Calculations on a neutral Cd interstitial in CdHgZn6Te8 (space group Cm) (32-atom cell) with DFT-LDA yield a calculated largest gap near E_F of 0.326 eV and a calculated gap between the highest occupied and lowest unoccupied levels of 0.326 eV.
With GGA-PBEsol, we obtain for a neutral missing Nb atom (v_Nb) (next to 12 Fe, 1 Nb and 3 Y) in Fe8Nb3Y (space group P3m1) (36-atom simulation cell) a near-Fermi-level density of states (DOS, window half-width ≈ 0.4 eV) of 1.246 states/eV per atom, a spin polarization P close to the Fermi level of -5.73 %, a total spin moment m_s of the cell of 22.86 Bohr magnetons and a max. atomic spin moment m_s of 1.431 Bohr magnetons.
With HSE06 hybrid DFT, we obtain for InWO4 (space group Cmmm) a calculated bandgap of 0.00 eV.
With MVS, we obtain for the (001) face of SnNb2 (space group I4/mmm) (slab thickness = 13.6 Å) an electron work function of 3.46 eV.
With rev-vdW-DF2, we obtain for a neutral Se vacancy (next to 2 Pd and 1 Sn) in a sheet of PdSnSe4 (36-atom cell) a calculated largest gap near E_F of 0.250 eV and a calculated gap between the highest occupied and lowest unoccupied levels of 0.250 eV.
With HSE06+D3(BJ), we obtain for ordered WSe1.75S0.25 (space group Cm) a calculated bandgap of 1.45 eV.
Calculations on Hg substituting for Zn (site 4 of 7) in CdZn7S8 (space group Pm) (1 in 14) with vdW-DF3-opt1 (remark: doubtful: it includes the strain energy of another functional's geometry) yield a ΔE_sub of 1.55 eV.
Calculations on the (010) face of PdMn2Sc3Ge3 (space group Amm2) (slab thickness = 16.9 Å) with GGA-PBEsol (remark: not the ground state) yield an avg. NN distance r_NN of 2.572 angstrom, a film thickness (nucleus to nucleus) of 15.80 angstrom and a shortest nearest-neighbor distance of 2.446 angstrom.